Computed values

When Ca₂₃InPaW₇O₄₈ (P1̄) is calculated with r2SCANh, the volume is 12.9 Å³/atom.
When AcAl₄ (I4/mmm) is calculated with DFT (PBEsol), the energy of formation is -0.31 eV/atom.
When Zn₃BeO₄ (Pmn2₁) is calculated with r2SCAN+rVV10, the shear modulus is 59 GPa and the Young's modulus is 159 GPa.
When IrAsS (Pca21) is calculated with a search for surface states (r2SCAN), the calculated part of the gap that surface states fill is 0.55 eV, the calculated reach of filled surface states into the gap is 0.42 eV and the calculated reach of empty surface states into the gap is 0.13 eV.
We ran r2SCAN+rVV10 on the (NH₄)₂ThW₆(S₂)₆(S₆)S₂Br₈Cl₆ (001) surface (P1̄) and found that its semilocal electron affinity is 2.59 eV and its semilocal ionisation energy is 4.92 eV.
When Al₈Mo₁₁ReN₂₄ (Pmm2) is calculated with DFT (r2SCAN), the calculated band gap is 0.00 eV.
We ran DFT (r2SCAN) on CuTa₃S₆ (P6₃22) and found that its energy of formation is -1.11 eV/atom.
When Zr₈CN₂ (C2/m) is calculated with DFT (r2SCAN), the energy of formation is -0.88 eV/atom.
We ran DFT (r2SCAN) on Co₃Ir₇ (C2/m) and found that its bulk modulus is 304 GPa.
When Ga₁₂O₁₇ (C2/m) is calculated with DFT (r2SCAN), the calculated band gap is 2.80 eV.
We ran hybrid DFT (HSE06) on Ba₅HgTa₂₄O₆₆ (P321) and found that its calculated band gap is 4.41 eV.
We ran r2SCAN+rVV10 on BeHf4Zr2Cl12 (P-1) and found that its volume is 22.7 Å³/atom.
When Yb₄SiTe₂ (I4̄2d) is calculated with DFT (r2SCAN), the energy of formation is -1.23 eV/atom.
When V7S8 (C2/m) is calculated with hybrid DFT (HSE06), the calculated least direct gap is 0.92 eV.
When Ca3Y7Ge6 (P312) is calculated with DFT (r2SCAN), the net moment is 0.05 μB/atom.
We ran r2SCAN+rVV10 on In3AsSe3 (Pmm2) and found that its density is 5.33 g/cm³, its energy above competing phases is 19 meV/atom and its cohesive energy is 3.29 eV/atom.
We ran r2SCAN+U on Fe₃(BO₃)₂ (Pnnm) and found that its energy of formation is -2.04 eV/atom.
When 8H-ZnS is calculated with DFT (r2SCAN) (remark: no self-trapped carrier was found), the hole self-trapping energy is 0.00 eV.
We ran r2SCAN+rVV10 on La₃CNCl₂ (R3m) and found that its volume is 23.7 Å³/atom.
When the (10-11) surface of hcp Ag (P63/mmc) is calculated with DFT (r2SCAN), the work function is 4.24 eV. In the lab, Ag (Fm-3m) shows a work function of 4.7 eV (mean of literature values).
We ran DFT (r2SCAN) on Au₄Ti₁₁N₈ (R3̄m) and found that its net moment is 0.00 μB/atom.
We ran DFT (r2SCAN) on V₂TeO₇ (Pca2₁) and found that its energy of formation is -2.03 eV/atom.
When Na₇Be₈MnSiO₄(AsO₄)₇ (I4̄) is calculated with hybrid DFT (HSE06), the calculated band gap is 5.32 eV.
We ran r2SCAN+U on Mg₄W₃O₁₂(O₂) (C2/c) and found that its density is 6.17 g/cm³ and its energy above competing phases is 88 meV/atom.